crystal	symmetry	case	theory	remark	result
Ga1 Ru1 Sc1 Zr1	P4mm	neutral ruthenium vacancy, vs. pure elements, 32 atoms/cell	SevenNet-0 (machine-learned potential)	-	formation enthalpy 1.83 eV
WC-type zirconium monotelluride	-	hafnium atom occupying a zirconium lattice site, site fraction 1/18	SG4	-	density of states within about 0.4 eV of the Fermi energy 0.270 states/eV per atom
Ga3Al4As2Sb5	P1	neutral Sb-on-As antisite (site 2 of 2), 28-atom cell	r²SCAN0	-	calculated largest gap near E_F 2.197 eV; calculated E_LUMO − E_HOMO 2.197 eV
Ga7 P3 Sb4	Cm	neutral phosphorus on the gallium site (site 4 of 7), vs. pure elements, 42 atoms/cell	SG4	doubtful: it includes the strain energy of another functional's geometry	formation enthalpy 1.70 eV
B2 PdAl	-	-	LDA	-	density of states within about 0.4 eV of the Fermi energy 0.334 states/eV per atom
BeP2	C2/c	(001) surface, 11.2 Å film	r²SCAN	-	γ_surf 1.52 J/m2
RuRhAlSi	F-43m	(110) surface, 6.2 Å film	r²SCAN+D3(BJ)	-	density of states within about 0.2 eV of the Fermi energy 0.499 states/eV per atom
As1 Cd2 Fr4 Sb3 Zn2	Imm2	-	r²SCAN	-	ΔH_f -0.44 eV per atom
Fe3 Mn1 Ni1 (110)	I4mm	film 9.8 angstroms in thickness	r²SCAN	-	γ_surf 2.04 J/m2
Zr5TiN6	P-3m1	Hf substituting for Ti, 1 in 4	r²SCAN	doubtful	substitution energy -0.20 eV
HfZrO	P3m1	-	GGA-PBEsol	-	minimum optical phonon frequency ω_min at the Γ point (imaginary modes negative) 100.7 cm^-1
Se6 Ti1 Zr2	P-3m1	niobium atom occupying a zirconium lattice site, site fraction 1/8	HSE06+D3(BJ)	doubtful: a missing or small moment may come from starting with too little spin, or none	calculated E_LUMO − E_HOMO 0.000 eV
Nb2Fe	I4/mcm	Mn substituting for Fe, 1 in 8	MS-PBEl	doubtful: it includes the strain energy of another functional's geometry	substitution energy 0.39 eV
Al2 Ba2 O9 Sr1 Ti1	P-3m1	-	WC	doubtful: it includes the strain energy of another functional's geometry	ΔH_f -2.96 eV per atom
ScRh3B4	P63/m	Mg substituting for Sc, 1 in 4	MS0	-	density of states within about 0.4 eV of the Fermi energy 0.207 states/eV per atom
La2Pt3IrSn4	C222	neutral La vacancy, 30-atom cell	MGGAC	-	density of states within about 0.4 eV of the Fermi energy 0.533 states/eV per atom
Ge2 La1 Mn3	P6_3/mmc	-	PET-OMat-S (machine-learned potential)	-	ΔH_f -0.38 eV per atom
Ti5Ru4Rh	P4/mmm	(110) surface, 4.3 Å film	HSE	-	work function φ 4.38 eV
YTaIr2Sb2	Pmn21	(010) surface, 9.0 Å film	HSE	-	E_vac − E_CBM 3.16 eV
Ge4 Ni3 Ti1 Y2	P-4m2	manganese atom occupying a nickel lattice site (8-fold site), site fraction 1/12	vdW-DF2	-	density of states within about 0.4 eV of the Fermi energy 0.555 states/eV per atom
Al2 As3 Ga2 Sb1	Cmm2	neutral arsenic vacancy (site 1 of 2), supercell of 32 atoms	HSE	-	calculated largest gap near E_F 0.795 eV; calculated E_LUMO − E_HOMO 0.000 eV
Ge3 Si2 Sn1	P2_1	neutral tin on the germanium site (next to 1 Si and 3 Sn), supercell of 24 atoms	v2-sregTM	-	density of states within about 0.4 eV of the Fermi energy 0.120 states/eV per atom
Al1 Co3 Y2	R-3m	-	SCAN+rVV10	-	density of states within about 0.4 eV of the Fermi energy 0.945 states/eV per atom
TiNbPd2Si2	Pmn21	As substituting for Si (next to 2 Nb, 4 Pd and 3 Ti), 25% As	LDA	doubtful: the average over energy may be far from the value at the Fermi level itself, and can even change the other way	density of states within about 0.4 eV of the Fermi energy 0.623 states/eV per atom
Pb6 Sr1 Y1	Fm-3m	-	GGA-PBEsol	doubtful	alloy formation enthalpy from the Pm-3m parent compounds YPb3 and SrPb3 1.645 meV/atom
Mn4 Ru1 Ti5	P4/mmm	-	PBEsol+DMFT	-	largest long-lived d-shell local moment in the paramagnetic state 0.787 Bohr magnetons; largest equal-time local magnetic moment of any d shell 2.134 Bohr magnetons; ratio of the quasiparticle effective mass to the band mass 1.562
Mg5 Pd6 Sn1	P2/m	-	HSE	-	density of states within about 0.4 eV of the Fermi energy 0.317 states/eV per atom
InAu2Sb	P-6m2	(11-20) surface, 6.5 Å film	GGA-PBEsol	doubtful	density of states within about 0.2 eV of the Fermi energy 0.521 states/eV per atom
Al4PAs3	P3m1	(11-20) surface, 9.9 Å film	LDA	-	IP 5.62 eV
ZnSb2	P21/c	(001) surface, 12.9 Å film	GGA-PBEsol	doubtful: this method may have relaxed the cell to another structure than the given one	E_vac − E_CBM 4.28 eV
Ir2 La2 Ni1 Ru1	C2/m	-	N12	-	alloy formation enthalpy from the R-3m parent compounds La2Ru3Ni and La2Ir3Ni 4.568 meV/atom
In1 N6 Sc4 Y1	Pm	-	r²SCAN	-	a-axis lattice constant 5.645 Å; b-axis length 3.254 Å; c 7.933 Å